First-principles data

Q: What does rev-vdW-DF2 give for SiH3SiH2 adsorbed on Rh(111) precovered with 6.0 Cl per nm² (1.01 nm² cell) (remark: a bond is so stretched that an adsorbate may be little more than its pieces; an adsorbed state may be short-lived)?
A: The shortest bond from adsorbate Si to surface Rh is 2.27 Å, the shortest bond from adsorbate H to surface Rh is 1.60 Å, the longest Si-H bond length within the adsorbate is 1.89 Å and the Si-Si bond length within the adsorbate is 2.88 Å.